Simulation summary

Compound & System & Theory & Remark & Result \\
\hline
pristine MgO (100) facet & surface Mg atom (bonded to 5 O; 2.2 Å below the adsorbate-free surface's top heavy atom) beside intact adsorbed SiHCl3, coverage 0.71 per nm² & r2SCAN ΔSCF on r2SCAN+rVV10 geometries & its lab check passed, but had no case like this; a bond of the surface opens & core-level Mg 2p3/2 binding-energy shift (relative to the substrate's own line) 0.47 eV; initial-state part of the Mg 2p3/2 shift (relative to the substrate's own line) 0.48 eV; final-state (screening) part of the Mg 2p3/2 shift (relative to the substrate's own line) -0.01 eV \\
pristine Mo(110) & Mg atom (bonded to 4 C, and to 3 Mo of the surface) of intact adsorbed MgCp2, coverage 0.89 per nm² & PBEsol ΔSCF on r2SCAN+rVV10 geometries & not checked against measurements; partly dissociated, with a bond stretched by over 18% & core-level Mg 2p3/2 binding-energy shift (relative to Mg bonded to 10 C in gaseous MgCp2, after adding the adsorbate-free surface's work function) -2.05 eV \\